DFT results

compound & symmetry & case & functional & remark & result \\
\hline
InSiSe3 & P-31m & Cl on Se's site, in the growth that favours it most & r2SCAN+rVV10 with HSE06 band edges & further charges may be stable & formation energy with Fermi level at valence band top (charge +1) -0.58 eV; formation energy with Fermi level at valence band top (charge -1) 2.79 eV \\
Li2HfF6 & #162 & Sc incorporated on the Hf sublattice & r2SCAN with HSE06 band edges & further charges may be stable & zero phonon line (electron capture at charge 0) 6.58 eV; relaxation energy (electron capture at charge 0) 2.20 eV; mean phonon energy (electron capture at charge 0) 47 meV; lower bound on the Huang Rhys factor (electron capture at charge 0) 46.4; classical barrier to nonradiative capture (electron capture at charge 0) 2.18 eV; emission peak if radiative (electron capture at charge 0) 4.38 eV \\